Calculated properties

* Bi2Sn2Te2S3 in P-3m1, orbitals: Bi S Sn Te: r²SCAN+rVV10 S p-orbital character of the CBM in the freestanding monolayer 0.0 %, Sn s contribution to the monolayer conduction band minimum 0.0 %, Sn p-orbital character of the CBM in the freestanding monolayer 41 %, Te s contribution to the monolayer conduction band minimum 4 %, Te p-orbital character of the CBM in the freestanding monolayer 10 %